DFT (LDA) run on ZrWAlC (space group P-3m1) finished: theoretical band gap = 0.0 eV
DFT-PBEsol run on MgLa₂SnO₆ (space group R3̄), ε = +2.4% along [0001], all other strain components zero finished: lowest optical phonon at the zone centre (negative if imaginary) = -61.45 cm⁻¹, mean electronic relative permittivity = 4.665, long-wavelength refractive index (mean over directions) = 2.160, birefringence (extraordinary less ordinary index) = -0.075
DFT-r2SCAN run on InAl₃P₃Sb (space group P3m1) finished: lattice constant a = 4.057 Å, lattice constant c = 13.40 Å, density = 3.568 g/cm³, mean distance to the nearest neighbour = 2.436 Å
r2SCAN+D3(BJ) run on Hf₂Sn₃S₁₀ (space group P3̄m1), +1.8% shear deformation between [112̄0] and [0001] finished: mean distance to the nearest neighbour = 2.555 Å, shortest distance from Sn to its first shell of neighbours = 2.563 Å, longest distance from Sn to its first shell of neighbours = 2.568 Å